compound; symmetry; system; functional; result
VHfO4; C2/m; +2.4% biaxial strain in the (001) plane, other dimensions held; DFT-PBEsol; computed electronic band gap 0.33 eV
Ni2PtMnN; P4/mmm; spins parallel; N12; magnetic moment per atom 0.71 μB per atom
HgRbCsTe; P-43m; -; DFT-r2SCAN; volume 42.8 A^3/atom
CSe2; Pa-3; at 1 GPa; r2SCAN+rVV10; direction-averaged hole mass mh (harmonic mean) 0.962 m_e
Zr4Au4AlGa3; P-43m; +1% uniaxial strain along [001]; DFT-r2SCAN; volume 20.6 A^3/atom
yttrium arsenate (YAsO4); P21/c; -; SevenNet-l3i5 (machine-learned potential); min. optical phonon freq. at Γ (imag. as negative) -68.31 cm⁻¹
Cu7Au; Fm-3m; -; WC; volume 12.2 A^3/atom
Cs2TeO2F4; I4/mmm; -; DFT-PBEsol; volume 20.6 A^3/atom